* IIn₂P (R3m, No. 160): PBE+D3(BJ) formation energy -0.2 eV/atom
* BiCa₃CoO₆ (R3̄c, No. 167): PBE+U formation energy -2.4 eV/atom
* Cd₅HgS₂Se₄ (P3m1, No. 156): PBE+D3 formation energy -0.6 eV/atom
* InAl5P3As3 (Cm): DFT (r2SCAN) (remark: doubtful: it includes the strain energy of another functional's geometry) formation energy -0.6 eV/atom
* Ga₂In₂SSe₃, two-dimensional structure: DFT (PBE) formation energy -0.6 eV/atom
* rock-salt VH (Fm-3m): DFT (PBEsol) formation energy -0.3 eV/atom
* N₂NbTa (Fdd2, No. 43): rSCAN (remark: doubtful: it includes the strain energy of another functional's geometry) formation energy -1.4 eV/atom
* SSeV (P3m1, No. 156): PBE+D3(BJ) formation energy -0.8 eV/atom
* In₆Se₇ (P2₁/m, No. 11): DFT (PBEsol) formation energy -0.5 eV/atom
* GdGe₂IrNi (P4/nmm, No. 129): PBE+U formation energy -0.7 eV/atom
* MoP₄TaW₂ (Amm2, No. 38): PET-OMat-S (machine-learned potential) formation energy -0.6 eV/atom
* BrClNa₂ (R3̄m, No. 166): DFT (PBEsol) formation energy -1.8 eV/atom
* GeHfO₈Si₂ (Cmm2, No. 35): DFT (r2SCAN) (remark: doubtful: it includes the strain energy of another functional's geometry) formation energy -2.7 eV/atom
* zinc-blende CHf: DFT (r2SCAN) formation energy -0.5 eV/atom [measured: CHf (Fm-3m): formation enthalpy -230.1 kJ/mol (298 K)]
* Nb₂Si₈TaZr (C222, No. 21): DFT (r2SCAN) formation energy -0.5 eV/atom
* GeSn (I4̄m2, No. 119): DFT (r2SCAN) formation energy 0.3 eV/atom
* TaNiAl2 (I4/mmm): DFT (r2SCAN) formation energy -0.1 eV/atom
* CdSnO2 (P4/mmm): DFT (PBE) formation energy -0.9 eV/atom
* CdPbSe₂ (R3m, No. 160): revPBE (remark: doubtful: it includes the strain energy of another functional's geometry) formation energy -0.5 eV/atom
* NaAgHgO2 (I4mm): DFT (r2SCAN) (remark: doubtful: it includes the strain energy of another functional's geometry) formation energy -0.7 eV/atom
* HfS₄Ti (P3̄m1, No. 164): optB88-vdW (remark: doubtful: it includes the strain energy of another functional's geometry) formation energy -1.6 eV/atom
* BiHf₂KO₆ (Pmm2, No. 25): DFT (PBE) formation energy -2.7 eV/atom
* Nb2GeC (P3m1): DFT (LDA) formation energy 0.2 eV/atom
* InSe₄V (P2₁/c, No. 14), ferromagnetic order: DFT (LDA) (remark: doubtful: it includes the strain energy of another functional's geometry) formation energy -0.4 eV/atom